Relaxed structures from a DFT study of the reaction C8H18O3P* + H2 → OctPO3H2 + H* at a full inhibitor layer of octylphosphonic acid (bound by OctPO3H2 → PC8H18O3* + ½ H2; 5.9 per nm²) on bare Mo(110)

They can include metastable forms and reference structures, such as a clean host or a free molecule. Learned potentials proposed many of the starting structures, and made any amorphous part.

A slab (C72H164Mo88O27P9), relaxed in r2SCAN+rVV10 with the first 44 atoms held:
360
Lattice="12.9631 0 0 -6.1003 11.8623 0 0 0 35" pbc="T T F"
Mo 6.482 0 6
Mo 9.15 0.539 6
Mo 11.819 1.078 6
Mo 1.525 1.618 6
Mo 4.194 2.157 6
Mo 6.863 2.696 6
Mo 9.532 3.235 6
Mo -0.762 3.774 6
Mo 1.906 4.314 6
Mo 4.575 4.853 6
Mo 7.244 5.392 6
Mo -3.05 5.931 6
Mo -0.381 6.47 6
Mo 2.288 7.01 6
Mo 4.957 7.549 6
Mo 7.625 8.088 6
Mo -2.669 8.627 6
Mo 0 9.166 6
Mo 2.669 9.706 6
Mo 5.338 10.245 6
Mo -4.957 10.784 6
Mo -2.288 11.323 6
Mo 0 0 8.223
Mo 2.669 0.539 8.223
Mo 5.338 1.078 8.223
Mo 8.007 1.618 8.223
Mo 10.676 2.157 8.223
Mo 0.381 2.696 8.223
Mo 3.05 3.235 8.223
Mo 5.719 3.774 8.223
Mo 8.388 4.314 8.223
Mo -1.906 4.853 8.223
Mo 0.763 5.392 8.223
Mo 3.431 5.931 8.223
Mo 6.1 6.47 8.223
Mo 8.769 7.01 8.223
Mo -1.525 7.549 8.223
Mo 1.144 8.088 8.223
Mo 3.813 8.627 8.223
Mo 6.482 9.166 8.223
Mo -3.813 9.706 8.223
Mo -1.144 10.245 8.223
Mo 1.525 10.784 8.223
Mo 4.194 11.323 8.223
Mo 1.517 1.616 10.431
Mo 4.215 2.134 10.429
Mo 1.88 4.328 10.418
Mo 4.58 4.847 10.433
Mo 7.248 5.384 10.447
Mo 2.292 7 10.427
Mo -2.291 11.329 10.438
Mo 9.145 0.539 10.487
Mo 11.82 1.082 10.454
Mo 6.865 2.694 10.466
Mo 9.533 3.232 10.459
Mo -0.767 3.772 10.46
Mo -3.047 5.936 10.486
Mo -0.397 6.473 10.455
Mo 4.963 7.552 10.473
Mo 7.622 8.091 10.46
Mo -2.672 8.619 10.453
Mo 0 9.174 10.458
Mo 2.678 9.715 10.456
Mo 5.341 10.238 10.458
Mo -4.964 10.781 10.471
Mo 0.396 11.859 10.46
Mo 3.066 3.195 12.474
Mo 1.13 8.086 12.509
Mo 5.32 1.061 12.616
Mo 8.032 1.566 12.61
Mo 0.388 2.681 12.625
Mo 5.714 3.829 12.623
Mo 8.387 4.271 12.636
Mo -1.948 4.903 12.591
Mo 0.774 5.391 12.62
Mo 3.402 5.911 12.621
Mo 6.056 6.491 12.567
Mo 8.749 6.999 12.611
Mo 3.814 8.619 12.605
Mo -3.805 9.697 12.586
Mo -1.132 10.24 12.552
Mo 4.214 11.324 12.593
Mo -6.055 11.821 12.585
Mo 2.647 0.559 12.654
Mo 10.692 2.202 12.658
Mo -1.503 7.582 12.732
Mo 6.481 9.174 12.745
Mo 1.517 10.771 12.75
H 3.966 3.159 14.087
H 3.158 3.175 14.318
O 1.244 9.202 14.417
O -1.773 6.255 14.493
O 6.139 7.755 14.464
O -1.217 9.123 14.536
O 7.943 0.212 14.602
O 6.818 10.474 14.624
O 3.235 5.568 14.694
O 2.68 0.921 14.776
O 5.207 1.048 14.796
O 0.349 2.609 14.766
O 10.795 2.605 14.785
O 8.236 3.822 14.775
O 5.759 4.204 14.833
O 0.761 5.427 14.842
O 8.777 6.805 14.837
O -3.707 9.93 14.76
O 4.298 11.569 14.755
O 3.771 8.333 14.851
H 0.221 6.697 15.351
P 0.065 8.938 15.371
H 11.539 0.268 15.508
H 1.483 3.126 15.505
H 5.018 5.634 15.545
P -2.903 6.327 15.53
P 5.036 7.813 15.542
H -2.612 10.539 15.526
P 2.984 11.649 15.537
P 3.937 0.759 15.607
H 6.245 1.704 15.554
P -0.911 2.349 15.597
P 6.971 3.75 15.639
H 9.393 4.291 15.561
P 2.082 5.187 15.592
H 8.032 7.889 15.593
H 3.049 9.48 15.574
P -5.006 10.043 15.559
O 0.124 7.513 15.962
O 12.088 0.88 16.111
O 2.129 3.698 16.063
O 6.792 2.307 16.182
O 9.919 4.918 16.169
O 5.021 6.389 16.185
O 7.741 8.642 16.21
O 2.766 10.249 16.174
O -2.119 11.172 16.16
H -2.265 8.298 16.728
H 0.392 10.888 16.728
H 1.486 0.189 16.789
H 9.487 1.792 16.76
H 4.268 2.765 16.827
H -0.544 4.312 16.865
H 7.48 5.689 16.928
H 5.514 9.741 16.909
C 0.097 9.858 16.931
C 9.138 0.792 17.027
H 2.488 7.063 16.993
C -2.667 7.325 17.008
C 3.955 1.757 17.103
C -0.859 3.298 17.12
C 5.144 8.734 17.101
C -4.95 11.051 17.055
C 7.11 4.689 17.164
C 2.145 6.043 17.172
H -0.945 9.916 17.238
H 8.092 0.918 17.315
H -3.695 7.519 17.328
H 6.966 11.178 17.338
H 2.916 1.85 17.427
H 4.089 8.872 17.357
H 11.069 3.386 17.454
H 6.078 4.827 17.497
H 1.108 6.131 17.505
H 1.922 9.082 17.847
H 10.965 0.037 17.921
H 5.837 1.06 17.926
H 1.029 2.614 17.936
H -0.871 6.555 17.939
H 8.936 3.871 18.004
H 3.993 5.253 17.987
H -3.144 10.295 17.994
H 6.87 7.842 18.064
C 0.878 9.254 18.102
C 9.919 0.186 18.196
C -0.014 2.712 18.25
C -1.926 6.697 18.184
C -4.189 10.472 18.25
C 4.806 1.215 18.251
C 7.901 4.052 18.303
C 2.95 5.378 18.286
C 5.829 8.066 18.292
H -2.339 5.705 18.388
H 0.451 8.282 18.359
H 3.412 11.06 18.429
H -0.367 1.705 18.49
H 2.555 4.377 18.483
H 5.343 7.11 18.498
H -4.615 9.503 18.521
H 4.426 0.238 18.564
H 7.467 3.079 18.553
H 5.163 3.157 19.111
H 1.19 11.166 19.051
H 2.204 0.541 19.171
H 10.224 2.068 19.204
H 0.265 4.603 19.24
H -1.692 8.577 19.211
H 8.278 5.944 19.254
H 3.218 7.244 19.319
H 6.145 9.945 19.302
C 0.805 10.174 19.318
C 9.848 1.065 19.438
C 4.793 2.176 19.435
C -2.059 7.567 19.428
C -0.092 3.596 19.488
C 7.876 4.959 19.525
C 2.87 6.229 19.546
C 5.759 8.945 19.534
C -4.26 11.408 19.453
H -0.246 10.332 19.596
H 8.798 1.202 19.729
H -3.124 7.687 19.672
H -5.309 11.551 19.745
H 3.755 2.342 19.753
H -1.145 3.719 19.776
H 6.832 5.138 19.818
H 1.816 6.341 19.835
H 4.71 9.095 19.823
H 11.681 0.376 20.329
H 6.658 1.564 20.315
H 2.627 9.521 20.254
H 1.747 2.95 20.397
H 9.699 4.274 20.435
H 4.711 5.577 20.443
H -0.263 6.884 20.391
H 7.582 8.235 20.425
H -2.416 10.773 20.361
C 1.571 9.647 20.525
C 10.629 0.498 20.617
C 5.61 1.687 20.621
C -1.325 7.015 20.64
C 0.691 3.06 20.677
C 8.645 4.41 20.714
C 3.655 5.683 20.725
C 6.531 8.372 20.714
C -3.467 10.903 20.651
H 1.21 8.643 20.782
H 4.164 11.352 20.849
H 5.267 0.687 20.913
H 0.341 2.049 20.922
H -1.7 6.011 20.875
H 6.156 7.368 20.95
H -3.822 9.904 20.932
H 8.272 3.409 20.964
H 3.308 4.671 20.967
H 5.889 3.616 21.54
H 1.814 11.559 21.482
H 2.902 0.967 21.574
H 10.895 2.381 21.622
H -1.101 8.919 21.609
H 0.926 4.962 21.653
H 8.908 6.313 21.679
H 3.873 7.587 21.698
H 6.799 10.262 21.7
C 1.468 10.551 21.745
C 5.539 2.616 21.826
C 10.544 1.37 21.862
C 0.582 3.951 21.906
C 8.555 5.307 21.938
C -1.448 7.91 21.864
C -3.544 11.827 21.858
C 3.542 6.573 21.955
C 6.456 9.251 21.953
H 0.412 10.666 22.024
H 4.488 2.742 22.119
H -2.508 8.02 22.13
H 1.506 0.088 22.154
H 9.491 1.484 22.15
H -0.476 4.059 22.18
H 7.499 5.428 22.217
H 2.484 6.67 22.232
H 5.406 9.363 22.252
H 7.392 2.015 22.739
H 3.31 9.941 22.676
H 12.389 0.733 22.767
H 2.422 3.337 22.835
H 0.383 7.289 22.803
H 8.312 8.62 22.838
H -1.689 11.222 22.765
H 10.394 4.685 22.861
H 5.39 5.975 22.876
C 11.332 0.833 23.048
C 6.336 2.12 23.023
C 2.252 10.05 22.951
C 1.363 3.438 23.107
C 9.336 4.787 23.135
C -0.675 7.404 23.073
C 7.26 8.728 23.134
C -2.742 11.336 23.055
C 4.331 6.071 23.153
H 1.911 9.043 23.221
H 6 1.111 23.293
H -1.023 6.399 23.342
H -3.082 10.332 23.338
H 4.892 11.68 23.288
H 1.023 2.426 23.36
H 8.995 3.775 23.384
H 4 5.058 23.413
H 6.92 7.717 23.394
H 8.571 0.112 23.877
H 3.6 1.402 23.967
H 11.544 2.731 24.027
H 6.559 4.039 23.962
H -0.452 9.328 23.997
H 1.567 5.35 24.062
H -3.42 6.694 24.099
H 4.528 7.989 24.097
H -5.47 10.639 24.082
C 6.231 3.031 24.239
C 2.14 10.969 24.16
C 3.267 0.4 24.26
C 11.222 1.715 24.284
C 1.242 4.338 24.329
C -0.787 8.324 24.281
C 9.218 5.681 24.362
C 4.21 6.976 24.371
C 7.17 9.628 24.358
H 1.084 11.07 24.436
H 2.215 0.509 24.549
H 5.176 3.129 24.522
H 10.166 1.801 24.568
H 0.184 4.429 24.603
H 8.161 5.77 24.638
H 3.153 7.062 24.649
H -1.843 8.429 24.555
H 6.119 9.723 24.655
H 3.995 10.38 25.112
H 0.124 1.114 25.21
H 8.093 2.438 25.176
H 1.065 7.726 25.231
H -0.97 11.664 25.19
H 3.098 3.742 25.275
H -1.887 5.081 25.3
H 6.074 6.394 25.309
H -3.919 9.029 25.266
C 7.035 2.538 25.433
C 2.936 10.486 25.363
C 12.029 1.205 25.469
C 2.038 3.839 25.525
C 0.007 7.837 25.484
C 7.99 9.129 25.538
C -2.024 11.78 25.455
C 10.017 5.175 25.554
C 5.015 6.487 25.565
H 2.583 9.511 25.706
H 11.684 0.218 25.786
H 6.686 1.558 25.766
H 1.689 2.856 25.849
H -0.35 6.862 25.824
H -2.38 10.808 25.805
H 9.669 4.189 25.871
H 4.672 5.503 25.895
H 7.644 8.148 25.872
H 2.862 11.184 26.2
H 4.018 0.619 26.29
H 11.953 1.879 26.325
H 6.963 3.226 26.278
H -0.064 8.532 26.322
H 1.958 4.521 26.375
H 9.939 5.851 26.408
H 4.937 7.171 26.413
H -5.033 9.814 26.387

A slab (C72H162Mo88O27P9), relaxed in r2SCAN+rVV10 with the first 44 atoms held:
358
Lattice="12.9631 0 0 -6.1003 11.8623 0 0 0 35" pbc="T T F"
Mo 6.482 0 6
Mo 9.15 0.539 6
Mo 11.819 1.078 6
Mo 1.525 1.618 6
Mo 4.194 2.157 6
Mo 6.863 2.696 6
Mo 9.532 3.235 6
Mo -0.762 3.774 6
Mo 1.906 4.314 6
Mo 4.575 4.853 6
Mo 7.244 5.392 6
Mo -3.05 5.931 6
Mo -0.381 6.47 6
Mo 2.288 7.01 6
Mo 4.957 7.549 6
Mo 7.625 8.088 6
Mo -2.669 8.627 6
Mo 0 9.166 6
Mo 2.669 9.706 6
Mo 5.338 10.245 6
Mo -4.957 10.784 6
Mo -2.288 11.323 6
Mo 0 0 8.223
Mo 2.669 0.539 8.223
Mo 5.338 1.078 8.223
Mo 8.007 1.618 8.223
Mo 10.676 2.157 8.223
Mo 0.381 2.696 8.223
Mo 3.05 3.235 8.223
Mo 5.719 3.774 8.223
Mo 8.388 4.314 8.223
Mo -1.906 4.853 8.223
Mo 0.763 5.392 8.223
Mo 3.431 5.931 8.223
Mo 6.1 6.47 8.223
Mo 8.769 7.01 8.223
Mo -1.525 7.549 8.223
Mo 1.144 8.088 8.223
Mo 3.813 8.627 8.223
Mo 6.482 9.166 8.223
Mo -3.813 9.706 8.223
Mo -1.144 10.245 8.223
Mo 1.525 10.784 8.223
Mo 4.194 11.323 8.223
Mo -0.759 3.767 10.439
Mo 4.562 4.849 10.441
Mo 7.247 5.378 10.421
Mo 2.285 7.004 10.448
Mo 7.632 8.097 10.449
Mo 2.669 9.721 10.441
Mo 6.484 0 10.451
Mo 9.154 0.542 10.468
Mo 11.816 1.075 10.461
Mo 1.521 1.613 10.452
Mo 4.188 2.152 10.453
Mo 6.853 2.687 10.469
Mo 9.529 3.231 10.451
Mo 1.913 4.32 10.48
Mo -3.037 5.942 10.459
Mo -0.377 6.475 10.456
Mo 4.955 7.554 10.456
Mo -2.663 8.622 10.454
Mo -0.007 9.165 10.472
Mo 5.348 10.243 10.452
Mo -4.963 10.779 10.481
Mo -2.291 11.325 10.452
Mo 6.086 6.453 12.498
Mo 3.824 8.629 12.541
Mo 2.658 0.583 12.65
Mo 5.315 1.057 12.615
Mo 7.979 1.653 12.605
Mo 10.685 2.186 12.623
Mo 0.374 2.662 12.619
Mo 3.015 3.283 12.581
Mo 5.7 3.782 12.603
Mo 8.4 4.295 12.586
Mo -1.941 4.876 12.551
Mo 0.76 5.389 12.605
Mo 8.774 6.99 12.58
Mo 1.148 8.092 12.575
Mo -3.792 9.687 12.591
Mo -1.106 10.201 12.583
Mo 1.516 10.844 12.638
Mo 4.197 11.323 12.619
Mo 6.891 11.793 12.597
Mo 3.448 5.974 12.733
Mo -1.522 7.544 12.745
Mo 6.468 9.144 12.745
O 6.182 7.571 14.398
O 8.181 3.225 14.507
O 3.206 4.627 14.485
O -1.845 6.075 14.465
O 3.719 7.46 14.529
O -1.204 8.853 14.617
O 6.793 10.37 14.624
O 5.209 0.866 14.744
O 0.251 2.254 14.749
O 1.252 8.419 14.745
O 1.636 11.463 14.73
O 2.703 0.9 14.794
O 10.723 2.469 14.825
O 5.76 3.738 14.81
O 0.8 5.198 14.836
O 8.689 6.557 14.794
O -3.722 9.857 14.757
O 4.152 11.352 14.775
H 5.252 5.045 15.342
H 10.035 3.815 15.39
P 5.01 7.282 15.351
H 11.325 0.05 15.541
H 6.345 1.269 15.547
H 1.409 2.677 15.543
P 7.038 3.281 15.528
P 2.079 4.706 15.525
P -3.003 6.04 15.476
P -0.051 8.453 15.547
H 2.303 9.072 15.473
P -5.03 9.925 15.546
H -2.607 10.421 15.528
P 3.96 0.645 15.603
P -0.994 2.1 15.624
H 0.066 6.289 15.569
H 7.971 7.758 15.551
P 2.861 11.159 15.579
O 5.125 5.858 15.943
O 9.868 4.584 16.015
O 2.813 9.701 16.106
O 11.887 0.649 16.162
O 6.893 1.874 16.165
O 1.936 3.297 16.16
O -0.228 7.046 16.184
O 7.731 8.512 16.172
O -2.103 11.052 16.151
H 2.716 6.671 16.744
H 5.342 9.237 16.689
H 1.453 0.046 16.811
H 7.569 5.271 16.775
H -2.542 7.946 16.841
H 0.337 10.46 16.779
H 9.342 1.26 16.852
H 4.385 2.608 16.869
H -0.516 4.049 16.907
C 5.011 8.219 16.901
C 7.214 4.272 17.023
C 2.314 5.694 17.01
C -2.891 6.932 17.045
C 0.006 9.454 17.043
C 9.016 0.247 17.101
C 4.035 1.605 17.121
C -0.888 3.05 17.144
C -4.986 10.901 17.056
H 3.963 8.317 17.178
H 6.171 4.403 17.331
H 1.284 5.886 17.327
H 9.021 7.052 17.329
H -1.036 9.569 17.345
H 6.929 11.013 17.34
H 7.979 0.344 17.426
H 2.999 1.728 17.443
H 11.039 3.185 17.468
H 6.803 7.398 17.831
H 4.105 4.912 17.947
H 1.839 8.711 17.943
H 4.782 11.376 17.936
H 5.878 0.822 17.961
H 0.937 2.235 17.987
H 9.022 3.522 17.952
H -1.117 6.103 17.978
H -3.166 10.132 17.953
C 5.763 7.6 18.085
C 7.967 3.658 18.198
C 3.048 5.051 18.183
C -2.16 6.294 18.224
C 0.795 8.871 18.217
C -4.212 10.29 18.225
C 3.743 11.518 18.241
C 4.844 0.996 18.266
C -0.099 2.41 18.285
H 5.313 6.638 18.338
H 7.563 2.666 18.416
H 2.634 4.055 18.37
H 4.427 0.02 18.532
H -0.529 1.432 18.523
H -2.614 5.325 18.452
H 0.385 7.891 18.48
H -4.626 9.306 18.462
H 3.353 10.531 18.504
H 6.106 9.506 19.037
H 2.189 0.322 19.209
H 10.163 1.567 19.179
H 5.218 2.898 19.2
H 8.19 5.555 19.197
H 3.254 6.921 19.237
H -1.854 8.19 19.199
H 1.095 10.787 19.161
H 0.276 4.289 19.26
C 5.712 8.518 19.303
C 7.836 4.544 19.431
C 2.896 5.904 19.437
C 0.725 9.79 19.431
C 9.794 0.572 19.458
C 4.823 1.913 19.481
C -0.13 3.302 19.517
C -2.234 7.193 19.453
C -4.282 11.182 19.457
H 4.665 8.688 19.591
H 6.772 4.656 19.682
H 1.828 6.01 19.673
H -3.285 7.343 19.737
H -0.325 9.933 19.719
H -5.333 11.32 19.747
H 8.747 0.718 19.756
H 3.78 2.088 19.781
H -1.175 3.479 19.806
H 7.536 7.846 20.225
H 2.563 9.145 20.345
H 6.656 1.246 20.385
H 1.685 2.6 20.43
H 9.648 3.894 20.386
H 4.687 5.215 20.406
H -0.406 6.523 20.367
H -2.446 10.508 20.351
H 5.539 11.796 20.36
C 6.481 7.977 20.502
C 10.587 0.055 20.648
C 8.587 4.014 20.642
C 3.624 5.344 20.65
C -1.46 6.653 20.648
C 1.509 9.268 20.628
C -3.499 10.633 20.64
C 5.603 1.375 20.67
C 0.631 2.737 20.704
H 6.115 6.974 20.755
H 5.239 0.373 20.926
H 0.252 1.735 20.942
H 8.226 3.008 20.889
H 3.247 4.34 20.877
H -1.825 5.65 20.902
H 1.154 8.264 20.89
H -3.86 9.627 20.886
H 4.134 10.914 20.916
H 6.74 9.882 21.471
H 2.871 0.667 21.62
H 10.846 1.972 21.592
H 5.867 3.283 21.629
H 8.801 5.927 21.599
H 3.84 7.244 21.63
H -1.204 8.561 21.607
H 1.762 11.182 21.58
H 0.891 4.632 21.685
C 6.389 8.875 21.729
C 1.416 10.175 21.847
C 10.496 0.968 21.863
C 5.514 2.278 21.892
C 0.536 3.625 21.936
C 8.461 4.917 21.86
C 3.493 6.233 21.878
C -1.55 7.554 21.871
C -3.581 11.521 21.873
H 5.335 8.994 22.011
H 9.441 1.087 22.144
H 7.401 5.021 22.126
H 2.431 6.341 22.137
H 0.362 10.291 22.132
H 4.459 2.399 22.172
H -0.521 3.744 22.211
H -2.604 7.67 22.156
H -4.635 11.64 22.16
H 8.229 8.249 22.656
H 12.339 0.357 22.787
H 7.353 1.658 22.819
H 10.297 4.313 22.802
H 5.317 5.605 22.824
H 0.297 6.94 22.787
H 3.263 9.564 22.766
H -1.736 10.894 22.782
H 2.369 2.993 22.863
C 7.172 8.364 22.931
C 2.207 9.672 23.046
C 11.281 0.463 23.064
C 6.294 1.765 23.092
C 1.31 3.099 23.134
C 9.237 4.42 23.071
C 4.258 5.722 23.089
C -0.76 7.046 23.068
C -2.793 10.994 23.063
H 6.824 7.358 23.199
H 5.951 0.756 23.35
H 8.896 3.413 23.34
H -1.099 6.036 23.333
H 1.867 8.663 23.314
H -3.131 9.98 23.308
H 4.841 11.315 23.325
H 0.965 2.087 23.381
H 3.906 4.717 23.352
H 7.404 10.283 23.865
H 3.52 1.034 24.035
H 11.498 2.378 24.011
H 6.511 3.679 24.042
H 9.446 6.346 23.994
H 4.481 7.642 24.02
H -0.544 8.965 24.005
H 2.428 11.592 23.981
H 1.52 5.005 24.099
C 7.066 9.279 24.144
C 3.196 0.02 24.294
C 11.168 1.369 24.282
C 6.179 2.669 24.311
C 9.116 5.34 24.277
C 4.142 6.638 24.299
C -0.868 7.956 24.284
C 2.1 10.584 24.26
C 1.192 3.992 24.361
H 6.01 9.388 24.419
H 8.058 5.44 24.547
H 1.044 10.683 24.541
H 2.14 0.107 24.577
H 10.111 1.465 24.559
H 5.122 2.767 24.585
H 0.134 4.084 24.636
H 3.085 6.746 24.568
H -1.923 8.05 24.567
H -4.048 8.676 25.099
H 0.06 0.765 25.224
H -1.995 4.752 25.235
H 0.996 7.368 25.219
H 3.96 9.991 25.201
H -1.041 11.281 25.224
H 8.032 2.067 25.26
H 3.047 3.386 25.302
H 5.987 6.03 25.257
C 7.857 8.788 25.347
C 11.965 0.868 25.478
C 6.973 2.168 25.509
C 9.909 4.857 25.483
C 4.928 6.145 25.504
C -0.062 7.468 25.478
C 2.902 10.095 25.457
C -2.1 11.373 25.482
C 1.988 3.484 25.554
H 7.497 7.815 25.687
H 6.619 1.187 25.834
H 9.554 3.881 25.822
H 4.565 5.171 25.84
H -0.408 6.488 25.815
H 2.551 9.117 25.794
H -2.445 10.387 25.798
H 5.511 11.75 25.804
H 1.637 2.499 25.871
H 7.784 9.485 26.186
H 3.925 0.185 26.337
H 11.891 1.552 26.326
H 9.831 5.553 26.322
H 4.857 6.839 26.344
H -0.134 8.158 26.321
H 2.83 10.787 26.299
H 6.895 2.851 26.358
H 1.91 4.16 26.408
